HSE06 hybrid DFT predicts that C on O's site in alpha-Al2O3 (space group R-3c) (charge 0, spin 1, about C2 symmetry, nucleus: Al with 5 O at 1.83 to 2.06 Å and 1 C at 2.09 Å, 2.09 Å from the atom with the most spin, mean of 2 alike) (remark: the sign means little, as η is near 1) has a ²⁷Al quadrupolar coupling constant of -3.91 MHz and a quadrupolar asymmetry parameter η_Q of 0.97.